Calculated properties

DFT-r2SCAN run on amorphous InGaZnO₄ with a low mass density of 5.24 g cm⁻³, 96 O atoms, defect-free, quenched sample 5 (remark: not checked against measurements; a learned potential made the glass) finished: mean initial-state O 1s binding-energy shift (of the 7 bonded to 2 Ga and 1 Zn, relative to the mean of all) = 0.02 eV, mean initial-state O 1s binding-energy shift (of the 5 bonded to 1 Ga and 2 Zn, relative to the mean of all) = -0.34 eV, mean initial-state O 1s binding-energy shift (of the 6 bonded to 2 In and 1 Ga, relative to the mean of all) = 0.16 eV, mean initial-state O 1s binding-energy shift (of the 8 bonded to 2 In, 1 Ga and 1 Zn, relative to the mean of all) = 0.28 eV, mean initial-state O 1s binding-energy shift (of the 3 bonded to 2 In and 1 Zn, relative to the mean of all) = -0.75 eV, mean initial-state O 1s binding-energy shift (of the 8 bonded to 2 In and 2 Zn, relative to the mean of all) = 0.01 eV